Relaxed structures from a DFT study of the reaction SiMe3(NMe2) → SiMe3* + NMe2* (dissociative adsorption) on bare Ni(111)

They can include metastable forms and reference structures, such as a clean host or a free molecule. Learned potentials proposed many of the starting structures, and made any amorphous part.

A slab (C5H15NNi64Si, net moment 50.2 μB), relaxed in r2SCAN+rVV10 with the first 32 atoms held:
86
Lattice="9.8011 0 0 -4.9006 8.488 0 0 0 25" pbc="T T F"
Ni 0 1.415 6
Ni 2.45 1.415 6
Ni 4.901 1.415 6
Ni 7.351 1.415 6
Ni -1.225 3.537 6
Ni 1.225 3.537 6
Ni 3.675 3.537 6
Ni 6.126 3.537 6
Ni -2.45 5.659 6
Ni 0 5.659 6
Ni 2.45 5.659 6
Ni 4.901 5.659 6
Ni -3.675 7.781 6
Ni -1.225 7.781 6
Ni 1.225 7.781 6
Ni 3.675 7.781 6
Ni 1.225 0.707 8.001
Ni 3.675 0.707 8.001
Ni 6.126 0.707 8.001
Ni 8.576 0.707 8.001
Ni 0 2.829 8.001
Ni 2.45 2.829 8.001
Ni 4.901 2.829 8.001
Ni 7.351 2.829 8.001
Ni -1.225 4.951 8.001
Ni 1.225 4.951 8.001
Ni 3.675 4.951 8.001
Ni 6.126 4.951 8.001
Ni -2.45 7.073 8.001
Ni 0 7.073 8.001
Ni 2.45 7.073 8.001
Ni 4.901 7.073 8.001
Ni 2.457 0.016 10.036
Ni -1.213 2.12 9.985
Ni 1.249 2.108 10.037
Ni 3.665 2.108 10.03
Ni 6.128 2.12 9.983
Ni -2.444 4.241 9.982
Ni 0.009 4.236 9.984
Ni 2.457 4.238 9.984
Ni 4.906 4.236 9.987
Ni -3.665 6.367 9.987
Ni -1.221 6.365 9.985
Ni 1.23 6.361 9.984
Ni 3.683 6.36 9.985
Ni -4.891 8.486 9.993
Ni 0.006 8.484 9.981
Ni 2.458 8.486 9.984
Ni -0.002 1.408 11.979
Ni 4.932 1.406 11.954
Ni 7.356 1.408 11.959
Ni -1.22 3.54 11.961
Ni 1.224 3.548 11.957
Ni 6.14 3.535 11.967
Ni 3.691 3.55 11.964
Ni -2.439 5.65 11.967
Ni 0.011 5.654 11.973
Ni 2.457 5.663 11.965
Ni 4.908 5.655 11.967
Ni -3.673 7.766 11.977
Ni -1.206 7.759 11.956
Ni 1.243 7.768 11.961
Ni 3.677 7.769 11.964
Ni 2.459 1.411 12.259
H 9.061 1.275 14.128
H 4.795 1.225 14.242
H 3.763 3.345 14.197
H -3.549 7.164 14.229
N 2.705 1.524 14.445
H -1.041 8.226 14.486
H 2.043 3.541 14.585
C 3.943 0.786 14.781
C 2.931 2.943 14.796
H -0.19 2.771 14.892
C -0.269 1.69 15.03
C -3.623 7.506 15.27
Si 1.344 0.868 15.448
H 5.219 7.142 15.65
H -2.827 7.012 15.832
H 4.169 0.845 15.855
H 8.83 1.51 15.853
H 3.208 3.055 15.853
C 1.695 1.264 17.249
H 1.594 2.327 17.472
H 2.679 0.936 17.589
H 0.954 0.735 17.856

A slab (C5H15NNi64Si, net moment 50.2 μB), relaxed in r2SCAN+rVV10 with the first 32 atoms held:
86
Lattice="9.8011 0 0 -4.9006 8.488 0 0 0 25" pbc="T T F"
Ni 0 1.415 6
Ni 2.45 1.415 6
Ni 4.901 1.415 6
Ni 7.351 1.415 6
Ni -1.225 3.537 6
Ni 1.225 3.537 6
Ni 3.675 3.537 6
Ni 6.126 3.537 6
Ni -2.45 5.659 6
Ni 0 5.659 6
Ni 2.45 5.659 6
Ni 4.901 5.659 6
Ni -3.675 7.781 6
Ni -1.225 7.781 6
Ni 1.225 7.781 6
Ni 3.675 7.781 6
Ni 1.225 0.707 8.001
Ni 3.675 0.707 8.001
Ni 6.126 0.707 8.001
Ni 8.576 0.707 8.001
Ni 0 2.829 8.001
Ni 2.45 2.829 8.001
Ni 4.901 2.829 8.001
Ni 7.351 2.829 8.001
Ni -1.225 4.951 8.001
Ni 1.225 4.951 8.001
Ni 3.675 4.951 8.001
Ni 6.126 4.951 8.001
Ni -2.45 7.073 8.001
Ni 0 7.073 8.001
Ni 2.45 7.073 8.001
Ni 4.901 7.073 8.001
Ni 2.461 0.014 10.043
Ni -1.213 2.118 9.983
Ni 1.25 2.105 10.026
Ni 3.668 2.106 10.032
Ni 6.13 2.118 9.984
Ni -2.444 4.241 9.979
Ni 0.007 4.235 9.979
Ni 2.459 4.236 9.989
Ni 4.907 4.234 9.986
Ni -3.665 6.366 9.986
Ni -1.221 6.368 9.986
Ni 1.232 6.362 9.985
Ni 3.685 6.361 9.987
Ni -4.889 8.484 9.987
Ni 0.006 8.484 9.987
Ni 2.46 8.487 9.985
Ni -0.01 1.401 11.955
Ni 4.933 1.404 11.958
Ni 7.362 1.408 11.973
Ni -1.222 3.533 11.959
Ni 1.225 3.548 11.952
Ni 3.693 3.546 11.966
Ni 6.143 3.531 11.964
Ni -2.441 5.647 11.96
Ni 0.016 5.648 11.957
Ni 2.462 5.658 11.97
Ni 4.911 5.651 11.967
Ni -3.672 7.765 11.976
Ni -1.201 7.766 11.979
Ni 1.251 7.772 11.963
Ni 3.681 7.771 11.969
Ni 2.46 1.407 12.261
H -0.908 7.067 14.142
H 3.427 3.526 14.205
H -4.244 7.582 14.233
H 1.077 3.301 14.259
N 2.424 1.673 14.446
H 0.299 1.724 14.482
H 4.49 2.159 14.592
C 1.148 2.341 14.787
C 3.517 2.605 14.802
H 0.088 8.339 14.858
C -0.787 7.706 15.028
C -3.876 7.639 15.267
Si 2.573 0.167 15.446
H -3.676 6.611 15.581
H 1.078 2.549 15.864
H 3.466 2.897 15.86
H -0.559 7.038 15.865
H 5.109 8.029 15.881
C 2.728 0.668 17.248
H 3.689 1.135 17.473
H 1.936 1.335 17.591
H -2.237 8.246 17.852

A slab (C5H15NNi64Si, net moment 50.2 μB), relaxed in r2SCAN+rVV10 with the first 32 atoms held:
86
Lattice="9.8011 0 0 -4.9006 8.488 0 0 0 25" pbc="T T F"
Ni 0 1.415 6
Ni 2.45 1.415 6
Ni 4.901 1.415 6
Ni 7.351 1.415 6
Ni -1.225 3.537 6
Ni 1.225 3.537 6
Ni 3.675 3.537 6
Ni 6.126 3.537 6
Ni -2.45 5.659 6
Ni 0 5.659 6
Ni 2.45 5.659 6
Ni 4.901 5.659 6
Ni -3.675 7.781 6
Ni -1.225 7.781 6
Ni 1.225 7.781 6
Ni 3.675 7.781 6
Ni 1.225 0.707 8.001
Ni 3.675 0.707 8.001
Ni 6.126 0.707 8.001
Ni 8.576 0.707 8.001
Ni 0 2.829 8.001
Ni 2.45 2.829 8.001
Ni 4.901 2.829 8.001
Ni 7.351 2.829 8.001
Ni -1.225 4.951 8.001
Ni 1.225 4.951 8.001
Ni 3.675 4.951 8.001
Ni 6.126 4.951 8.001
Ni -2.45 7.073 8.001
Ni 0 7.073 8.001
Ni 2.45 7.073 8.001
Ni 4.901 7.073 8.001
Ni 2.457 0.015 10.038
Ni -1.214 2.119 9.987
Ni 1.248 2.108 10.029
Ni 3.665 2.108 10.035
Ni 6.127 2.119 9.986
Ni -2.444 4.24 9.983
Ni 0.007 4.235 9.984
Ni 2.457 4.239 9.982
Ni 4.905 4.236 9.986
Ni -3.666 6.366 9.985
Ni -1.223 6.366 9.986
Ni 1.23 6.362 9.985
Ni 3.684 6.361 9.983
Ni -4.893 8.485 9.984
Ni 0.003 8.486 9.993
Ni 2.457 8.486 9.985
Ni -0.012 1.407 11.963
Ni 4.92 1.41 11.976
Ni 7.358 1.408 11.966
Ni -1.223 3.535 11.967
Ni 3.694 3.549 11.957
Ni 6.136 3.537 11.967
Ni 1.225 3.552 11.956
Ni -2.448 5.647 11.963
Ni 0.011 5.652 11.96
Ni 2.46 5.665 11.962
Ni 4.907 5.656 11.974
Ni -3.677 7.759 11.959
Ni -1.211 7.767 11.982
Ni 1.242 7.773 11.963
Ni 3.676 7.77 11.965
Ni 2.458 1.409 12.258
H -0.663 7.24 14.123
H 0.129 1.513 14.192
H 5.421 1.811 14.237
H 1.399 3.498 14.234
N 2.235 1.56 14.441
H 3.156 3.477 14.482
H -4.041 8.431 14.579
C 0.906 1.013 14.791
C 2.218 3.002 14.776
H -2.215 6.92 14.91
C -1.253 7.424 15.033
C 5.119 1.644 15.279
Si 3.503 0.741 15.448
H 5.909 1.044 15.741
H 0.665 1.19 15.848
H 5.103 2.618 15.774
H 2.045 3.166 15.849
H -0.718 6.926 15.849
C 2.973 0.835 17.247
H 2.119 0.192 17.466
H 2.735 1.845 17.585
H 3.808 0.481 17.859

A slab (C5H15NNi64Si, net moment 49.8 μB), relaxed in r2SCAN+rVV10 with the first 32 atoms held:
86
Lattice="9.8011 0 0 -4.9006 8.488 0 0 0 25" pbc="T T F"
Ni 0 1.415 6
Ni 2.45 1.415 6
Ni 4.901 1.415 6
Ni 7.351 1.415 6
Ni -1.225 3.537 6
Ni 1.225 3.537 6
Ni 3.675 3.537 6
Ni 6.126 3.537 6
Ni -2.45 5.659 6
Ni 0 5.659 6
Ni 2.45 5.659 6
Ni 4.901 5.659 6
Ni -3.675 7.781 6
Ni -1.225 7.781 6
Ni 1.225 7.781 6
Ni 3.675 7.781 6
Ni 1.225 0.707 8.001
Ni 3.675 0.707 8.001
Ni 6.126 0.707 8.001
Ni 8.576 0.707 8.001
Ni 0 2.829 8.001
Ni 2.45 2.829 8.001
Ni 4.901 2.829 8.001
Ni 7.351 2.829 8.001
Ni -1.225 4.951 8.001
Ni 1.225 4.951 8.001
Ni 3.675 4.951 8.001
Ni 6.126 4.951 8.001
Ni -2.45 7.073 8.001
Ni 0 7.073 8.001
Ni 2.45 7.073 8.001
Ni 4.901 7.073 8.001
Ni 0.012 0.004 9.977
Ni 2.464 0.001 9.996
Ni -1.223 2.119 9.987
Ni 1.243 2.143 10.031
Ni 3.681 2.114 9.984
Ni 6.119 2.113 9.993
Ni -2.445 4.238 9.984
Ni 0.015 4.245 10.006
Ni 2.446 4.232 10.007
Ni 4.898 4.239 9.984
Ni -3.661 6.368 9.979
Ni -1.198 6.363 10.038
Ni 1.215 6.363 10.004
Ni 3.672 6.358 9.99
Ni 0.002 8.482 9.987
Ni 2.451 8.48 9.979
Ni 0.003 1.391 11.964
Ni 2.451 1.424 11.975
Ni 4.893 1.391 12.016
Ni 7.347 1.399 11.964
Ni -1.277 3.498 11.95
Ni 3.701 3.527 11.967
Ni 6.111 3.531 11.964
Ni -2.468 5.657 11.958
Ni 2.509 5.687 11.953
Ni 4.921 5.659 11.968
Ni -3.675 7.776 11.964
Ni -1.21 7.777 12.023
Ni 1.237 7.794 11.962
Ni 3.697 7.787 11.962
Ni 1.217 3.544 12.115
Ni 0 5.622 12.09
N 0.607 4.606 13.65
H -1.203 3.491 13.953
H 2.425 5.701 13.965
Si 4.613 0.894 14.218
H -1.096 6.949 14.39
C -0.396 3.988 14.521
C 1.58 5.26 14.527
H 2.744 2.452 14.738
H 1.964 8.33 14.69
H 6.935 1.594 14.834
H 4.287 3.314 14.824
H -2.382 8.093 14.78
C -1.308 7.911 14.87
C 6.312 0.718 15.04
C 3.786 2.372 15.062
H 1.109 6.075 15.091
H 0.061 3.219 15.158
H 2.016 4.545 15.235
H -0.877 4.74 15.162
H -1.069 7.806 15.937
H 6.183 0.634 16.126
H 3.802 2.233 16.15

A slab (C5H15NNi64Si, net moment 50.2 μB), relaxed in r2SCAN+rVV10 with the first 32 atoms held:
86
Lattice="9.8011 0 0 -4.9006 8.488 0 0 0 25" pbc="T T F"
Ni 0 1.415 6
Ni 2.45 1.415 6
Ni 4.901 1.415 6
Ni 7.351 1.415 6
Ni -1.225 3.537 6
Ni 1.225 3.537 6
Ni 3.675 3.537 6
Ni 6.126 3.537 6
Ni -2.45 5.659 6
Ni 0 5.659 6
Ni 2.45 5.659 6
Ni 4.901 5.659 6
Ni -3.675 7.781 6
Ni -1.225 7.781 6
Ni 1.225 7.781 6
Ni 3.675 7.781 6
Ni 1.225 0.707 8.001
Ni 3.675 0.707 8.001
Ni 6.126 0.707 8.001
Ni 8.576 0.707 8.001
Ni 0 2.829 8.001
Ni 2.45 2.829 8.001
Ni 4.901 2.829 8.001
Ni 7.351 2.829 8.001
Ni -1.225 4.951 8.001
Ni 1.225 4.951 8.001
Ni 3.675 4.951 8.001
Ni 6.126 4.951 8.001
Ni -2.45 7.073 8.001
Ni 0 7.073 8.001
Ni 2.45 7.073 8.001
Ni 4.901 7.073 8.001
Ni 2.457 0.016 10.035
Ni -1.213 2.12 9.985
Ni 1.248 2.108 10.037
Ni 3.665 2.109 10.03
Ni 6.127 2.12 9.983
Ni -2.444 4.241 9.982
Ni 0.008 4.236 9.984
Ni 2.457 4.239 9.984
Ni 4.906 4.236 9.988
Ni -3.665 6.367 9.987
Ni -1.221 6.365 9.985
Ni 1.229 6.361 9.984
Ni 3.683 6.361 9.985
Ni -4.891 8.486 9.993
Ni 0.005 8.485 9.981
Ni 2.457 8.486 9.984
Ni -0.001 1.41 11.98
Ni 4.93 1.407 11.955
Ni 7.355 1.408 11.959
Ni -1.22 3.54 11.961
Ni 1.224 3.549 11.958
Ni 6.139 3.535 11.967
Ni 3.691 3.551 11.963
Ni -2.439 5.649 11.967
Ni 0.01 5.655 11.973
Ni 2.457 5.664 11.964
Ni 4.908 5.656 11.967
Ni -3.673 7.767 11.976
Ni -1.208 7.759 11.956
Ni 1.241 7.769 11.961
Ni 3.677 7.77 11.963
Ni 2.458 1.412 12.26
H 9.072 1.215 14.128
H 4.802 1.275 14.242
H 3.73 3.374 14.201
H -3.512 7.146 14.235
N 2.706 1.531 14.444
H -1.004 8.257 14.483
H 2.005 3.535 14.579
C 3.959 0.818 14.779
C 2.904 2.955 14.795
H -0.218 2.719 14.904
C -0.271 1.636 15.035
C -3.568 7.487 15.278
Si 1.36 0.85 15.451
H 5.294 7.102 15.684
H -2.745 7.013 15.819
H 4.184 0.88 15.854
H 8.832 1.434 15.854
H 3.172 3.072 15.854
C 1.702 1.26 17.252
H 1.562 2.32 17.472
H 2.698 0.97 17.591
H 0.982 0.706 17.861

A slab (C5H15NNi64Si, net moment 50.2 μB), relaxed in r2SCAN+rVV10 with the first 32 atoms held:
86
Lattice="9.8011 0 0 -4.9006 8.488 0 0 0 25" pbc="T T F"
Ni 0 1.415 6
Ni 2.45 1.415 6
Ni 4.901 1.415 6
Ni 7.351 1.415 6
Ni -1.225 3.537 6
Ni 1.225 3.537 6
Ni 3.675 3.537 6
Ni 6.126 3.537 6
Ni -2.45 5.659 6
Ni 0 5.659 6
Ni 2.45 5.659 6
Ni 4.901 5.659 6
Ni -3.675 7.781 6
Ni -1.225 7.781 6
Ni 1.225 7.781 6
Ni 3.675 7.781 6
Ni 1.225 0.707 8.001
Ni 3.675 0.707 8.001
Ni 6.126 0.707 8.001
Ni 8.576 0.707 8.001
Ni 0 2.829 8.001
Ni 2.45 2.829 8.001
Ni 4.901 2.829 8.001
Ni 7.351 2.829 8.001
Ni -1.225 4.951 8.001
Ni 1.225 4.951 8.001
Ni 3.675 4.951 8.001
Ni 6.126 4.951 8.001
Ni -2.45 7.073 8.001
Ni 0 7.073 8.001
Ni 2.45 7.073 8.001
Ni 4.901 7.073 8.001
Ni 2.455 0.016 10.031
Ni -1.212 2.119 9.986
Ni 1.247 2.109 10.04
Ni 3.663 2.111 10.028
Ni 6.129 2.121 9.98
Ni -2.443 4.241 9.978
Ni 0.01 4.235 9.986
Ni 2.456 4.239 9.987
Ni 4.905 4.238 9.984
Ni -3.667 6.366 9.985
Ni -1.222 6.365 9.985
Ni 1.231 6.361 9.988
Ni 3.684 6.361 9.986
Ni -4.892 8.487 9.989
Ni 0.004 8.486 9.988
Ni 2.458 8.485 9.986
Ni -0.003 1.408 11.982
Ni 4.929 1.41 11.955
Ni 7.355 1.409 11.959
Ni -1.223 3.54 11.958
Ni 1.231 3.545 11.974
Ni 6.139 3.538 11.959
Ni 3.689 3.554 11.957
Ni -2.444 5.649 11.962
Ni 0.009 5.655 11.967
Ni 2.459 5.663 11.97
Ni 4.908 5.656 11.974
Ni -3.682 7.76 11.959
Ni -1.206 7.761 11.963
Ni 1.239 7.773 11.97
Ni 3.676 7.77 11.966
Ni 2.457 1.411 12.257
H -0.723 1.635 14.128
H 4.802 1.526 14.234
H 1.349 4.177 14.237
H -1.19 7.927 14.197
N 2.705 1.29 14.444
H 3.913 3.039 14.491
H -2.916 7.781 14.575
C 3.966 1.988 14.78
C -2.012 8.352 14.793
H 9.575 0.126 14.905
C -0.271 1.21 15.035
C 1.345 3.834 15.28
Si 1.366 1.984 15.452
H 0.428 4.222 15.734
H 2.194 4.305 15.781
H 8.832 1.418 15.853
H 4.196 1.914 15.852
H -1.744 8.229 15.851
C 1.712 1.573 17.251
H 1.574 0.513 17.471
H 2.708 1.864 17.587
H 0.993 2.125 17.864

A slab (C5H15NNi64Si, net moment 50.2 μB), relaxed in r2SCAN+rVV10 with the first 32 atoms held:
86
Lattice="9.8011 0 0 -4.9006 8.488 0 0 0 25" pbc="T T F"
Ni 0 1.415 6
Ni 2.45 1.415 6
Ni 4.901 1.415 6
Ni 7.351 1.415 6
Ni -1.225 3.537 6
Ni 1.225 3.537 6
Ni 3.675 3.537 6
Ni 6.126 3.537 6
Ni -2.45 5.659 6
Ni 0 5.659 6
Ni 2.45 5.659 6
Ni 4.901 5.659 6
Ni -3.675 7.781 6
Ni -1.225 7.781 6
Ni 1.225 7.781 6
Ni 3.675 7.781 6
Ni 1.225 0.707 8.001
Ni 3.675 0.707 8.001
Ni 6.126 0.707 8.001
Ni 8.576 0.707 8.001
Ni 0 2.829 8.001
Ni 2.45 2.829 8.001
Ni 4.901 2.829 8.001
Ni 7.351 2.829 8.001
Ni -1.225 4.951 8.001
Ni 1.225 4.951 8.001
Ni 3.675 4.951 8.001
Ni 6.126 4.951 8.001
Ni -2.45 7.073 8.001
Ni 0 7.073 8.001
Ni 2.45 7.073 8.001
Ni 4.901 7.073 8.001
Ni 2.457 0.016 10.036
Ni -1.213 2.12 9.985
Ni 1.248 2.109 10.035
Ni 3.665 2.11 10.029
Ni 6.128 2.12 9.983
Ni -2.444 4.241 9.982
Ni 0.008 4.237 9.984
Ni 2.457 4.239 9.984
Ni 4.906 4.236 9.987
Ni -3.665 6.367 9.987
Ni -1.222 6.366 9.986
Ni 1.23 6.361 9.983
Ni 3.684 6.361 9.985
Ni -4.891 8.486 9.993
Ni 0.005 8.485 9.981
Ni 2.457 8.487 9.984
Ni -0.002 1.41 11.978
Ni 4.931 1.407 11.955
Ni 7.357 1.409 11.96
Ni -1.22 3.54 11.962
Ni 1.224 3.55 11.956
Ni 6.14 3.535 11.967
Ni 3.692 3.552 11.963
Ni -2.439 5.649 11.967
Ni 0.01 5.656 11.973
Ni 2.457 5.664 11.964
Ni 4.908 5.656 11.965
Ni -3.672 7.767 11.978
Ni -1.207 7.759 11.957
Ni 1.242 7.769 11.962
Ni 3.676 7.771 11.963
Ni 2.458 1.411 12.257
H -0.727 1.322 14.141
H 4.797 1.289 14.236
H 3.719 3.377 14.192
H -3.838 7.183 14.201
N 2.701 1.533 14.442
H -0.997 8.267 14.493
H 1.993 3.537 14.566
C 3.959 0.831 14.78
C 2.893 2.96 14.787
H -0.191 2.776 14.99
C -0.263 1.689 15.068
C -3.646 7.498 15.236
Si 1.353 0.853 15.447
H -2.744 6.982 15.572
H 3.16 3.084 15.845
H 5.314 7.127 15.832
H 4.187 0.906 15.853
H 8.834 1.458 15.876
C 1.734 1.197 17.254
H 1.698 2.261 17.499
H 2.698 0.803 17.581
H 0.965 0.703 17.855

A slab (C5H15NNi64Si, net moment 50.2 μB), relaxed in r2SCAN+rVV10 with the first 32 atoms held:
86
Lattice="9.8011 0 0 -4.9006 8.488 0 0 0 25" pbc="T T F"
Ni 0 1.415 6
Ni 2.45 1.415 6
Ni 4.901 1.415 6
Ni 7.351 1.415 6
Ni -1.225 3.537 6
Ni 1.225 3.537 6
Ni 3.675 3.537 6
Ni 6.126 3.537 6
Ni -2.45 5.659 6
Ni 0 5.659 6
Ni 2.45 5.659 6
Ni 4.901 5.659 6
Ni -3.675 7.781 6
Ni -1.225 7.781 6
Ni 1.225 7.781 6
Ni 3.675 7.781 6
Ni 1.225 0.707 8.001
Ni 3.675 0.707 8.001
Ni 6.126 0.707 8.001
Ni 8.576 0.707 8.001
Ni 0 2.829 8.001
Ni 2.45 2.829 8.001
Ni 4.901 2.829 8.001
Ni 7.351 2.829 8.001
Ni -1.225 4.951 8.001
Ni 1.225 4.951 8.001
Ni 3.675 4.951 8.001
Ni 6.126 4.951 8.001
Ni -2.45 7.073 8.001
Ni 0 7.073 8.001
Ni 2.45 7.073 8.001
Ni 4.901 7.073 8.001
Ni 2.452 0.001 9.986
Ni -1.218 2.118 9.982
Ni 1.231 2.138 10.035
Ni 3.678 2.121 9.993
Ni 6.131 2.12 9.984
Ni -2.44 4.242 9.984
Ni 0.023 4.231 10.029
Ni 2.44 4.231 10.038
Ni 4.901 4.242 9.986
Ni -3.669 6.363 9.983
Ni -1.218 6.358 9.987
Ni 1.231 6.361 9.984
Ni 3.68 6.358 9.985
Ni -4.892 8.487 9.986
Ni 0.004 8.483 9.985
Ni 2.458 8.483 9.984
Ni -0.003 1.393 11.957
Ni 2.462 1.401 11.975
Ni 4.913 1.405 11.964
Ni 7.348 1.403 11.962
Ni -1.241 3.529 11.956
Ni 3.692 3.532 11.981
Ni 6.135 3.531 11.96
Ni -2.45 5.657 11.967
Ni -0.001 5.674 11.963
Ni 2.467 5.672 11.959
Ni 4.91 5.663 11.963
Ni -3.672 7.772 11.967
Ni -1.219 7.779 11.966
Ni 1.233 7.786 11.965
Ni 3.679 7.778 11.974
Ni 1.231 3.534 12.258
H 4.403 3.354 14.12
H 2.371 0.78 14.231
H -1.114 3.408 14.23
H -0.033 5.502 14.191
N 0.981 3.656 14.443
H -0.217 1.9 14.489
H 1.692 5.656 14.578
C -0.277 2.951 14.777
C 0.789 5.081 14.791
H 3.903 4.845 14.928
C 3.954 3.76 15.038
C 2.362 1.12 15.275
Si 2.324 2.97 15.452
H 3.278 0.739 15.736
H 1.513 0.64 15.767
H -0.509 3.024 15.849
H 4.661 3.539 15.846
H 0.515 5.202 15.847
C 1.971 3.372 17.252
H 2.094 4.433 17.475
H 0.978 3.066 17.586
H 2.696 2.828 17.864

A slab (C5H15NNi64Si, net moment 49.8 μB), relaxed in r2SCAN+rVV10 with the first 32 atoms held:
86
Lattice="9.8011 0 0 -4.9006 8.488 0 0 0 25" pbc="T T F"
Ni 0 1.415 6
Ni 2.45 1.415 6
Ni 4.901 1.415 6
Ni 7.351 1.415 6
Ni -1.225 3.537 6
Ni 1.225 3.537 6
Ni 3.675 3.537 6
Ni 6.126 3.537 6
Ni -2.45 5.659 6
Ni 0 5.659 6
Ni 2.45 5.659 6
Ni 4.901 5.659 6
Ni -3.675 7.781 6
Ni -1.225 7.781 6
Ni 1.225 7.781 6
Ni 3.675 7.781 6
Ni 1.225 0.707 8.001
Ni 3.675 0.707 8.001
Ni 6.126 0.707 8.001
Ni 8.576 0.707 8.001
Ni 0 2.829 8.001
Ni 2.45 2.829 8.001
Ni 4.901 2.829 8.001
Ni 7.351 2.829 8.001
Ni -1.225 4.951 8.001
Ni 1.225 4.951 8.001
Ni 3.675 4.951 8.001
Ni 6.126 4.951 8.001
Ni -2.45 7.073 8.001
Ni 0 7.073 8.001
Ni 2.45 7.073 8.001
Ni 4.901 7.073 8.001
Ni 0.011 0.004 9.977
Ni 2.463 0 9.995
Ni 1.241 2.143 10.031
Ni 3.68 2.114 9.985
Ni 6.118 2.113 9.992
Ni 8.577 2.118 9.989
Ni -2.446 4.238 9.985
Ni 0.014 4.245 10.006
Ni 2.445 4.232 10.006
Ni 4.898 4.239 9.984
Ni -3.661 6.368 9.98
Ni -1.198 6.363 10.039
Ni 1.215 6.363 10.004
Ni 3.672 6.358 9.99
Ni 0.001 8.481 9.986
Ni 2.45 8.479 9.98
Ni 0.003 1.391 11.965
Ni 2.449 1.423 11.974
Ni 4.891 1.389 12.015
Ni 7.344 1.398 11.967
Ni -1.278 3.497 11.952
Ni 3.699 3.526 11.966
Ni 6.11 3.529 11.964
Ni -2.468 5.656 11.959
Ni 2.508 5.686 11.953
Ni 4.92 5.659 11.968
Ni -3.676 7.775 11.965
Ni -1.212 7.778 12.022
Ni 1.234 7.791 11.961
Ni 3.696 7.787 11.961
Ni 1.216 3.544 12.113
Ni -0.002 5.622 12.091
N 0.606 4.604 13.649
H -1.207 3.492 13.952
H 2.427 5.694 13.964
Si 4.628 0.881 14.217
H -1.093 6.948 14.419
C -0.396 3.984 14.52
C 1.582 5.254 14.526
H 2.789 2.474 14.734
H 1.961 8.277 14.686
H 6.972 1.541 14.8
H 4.346 3.309 14.818
H -2.38 8.102 14.769
C -1.309 7.917 14.88
C 6.332 0.683 15.025
C 3.829 2.376 15.058
H 1.112 6.071 15.09
H 0.061 3.21 15.151
H 2.016 4.539 15.234
H -0.873 4.734 15.166
H -1.088 7.83 15.953
H 6.211 0.62 16.114
H 3.842 2.239 16.147

A slab (C5H15NNi64Si, net moment 49.8 μB), relaxed in r2SCAN+rVV10 with the first 32 atoms held:
86
Lattice="9.8011 0 0 -4.9006 8.488 0 0 0 25" pbc="T T F"
Ni 0 1.415 6
Ni 2.45 1.415 6
Ni 4.901 1.415 6
Ni 7.351 1.415 6
Ni -1.225 3.537 6
Ni 1.225 3.537 6
Ni 3.675 3.537 6
Ni 6.126 3.537 6
Ni -2.45 5.659 6
Ni 0 5.659 6
Ni 2.45 5.659 6
Ni 4.901 5.659 6
Ni -3.675 7.781 6
Ni -1.225 7.781 6
Ni 1.225 7.781 6
Ni 3.675 7.781 6
Ni 1.225 0.707 8.001
Ni 3.675 0.707 8.001
Ni 6.126 0.707 8.001
Ni 8.576 0.707 8.001
Ni 0 2.829 8.001
Ni 2.45 2.829 8.001
Ni 4.901 2.829 8.001
Ni 7.351 2.829 8.001
Ni -1.225 4.951 8.001
Ni 1.225 4.951 8.001
Ni 3.675 4.951 8.001
Ni 6.126 4.951 8.001
Ni -2.45 7.073 8.001
Ni 0 7.073 8.001
Ni 2.45 7.073 8.001
Ni 4.901 7.073 8.001
Ni -0.001 0.01 10.003
Ni 2.46 0.009 10.006
Ni 4.911 -0.001 9.983
Ni 7.358 0.002 9.986
Ni -1.207 2.099 10.038
Ni 1.234 2.108 10.006
Ni 3.668 2.095 10.031
Ni 6.133 2.11 9.996
Ni 0.009 4.241 9.984
Ni 2.455 4.243 9.987
Ni 4.903 4.231 9.976
Ni 7.357 4.23 9.979
Ni -3.67 6.372 9.989
Ni -1.221 6.37 9.984
Ni 1.23 6.376 9.993
Ni 3.683 6.369 9.979
Ni 4.896 1.408 11.975
Ni 7.363 1.403 12.023
Ni 3.699 3.544 11.964
Ni 6.131 3.539 11.964
Ni -1.233 3.551 11.957
Ni 1.234 3.6 11.951
Ni -2.438 5.641 11.967
Ni 4.906 5.636 11.961
Ni 0 5.673 11.964
Ni 2.462 5.669 11.963
Ni -3.669 7.715 11.952
Ni -1.201 7.762 11.965
Ni 1.244 7.799 12.015
Ni 3.673 7.763 11.961
Ni 0.034 1.433 12.091
Ni 2.442 1.416 12.113
N 1.22 1.415 13.65
H 1.286 3.539 13.951
H -3.72 7.781 13.964
Si 1.544 8.292 14.216
H 8.151 1.715 14.398
C 1.141 0.245 14.527
C 1.258 2.592 14.521
H 4.159 0.641 14.735
H 3.578 6.862 14.678
H 6.516 2.261 14.782
H 2.094 5.929 14.817
H -0.714 7.362 14.822
C 7.209 1.42 14.874
C 2.544 6.903 15.029
H 0.201 0.245 15.092
C -0.149 8.268 15.06
H 1.979 0.225 15.234
H 0.368 2.635 15.164
H 2.154 2.579 15.155
H 7.414 1.263 15.941
H 2.553 7.05 16.117
H -0.021 8.324 16.148
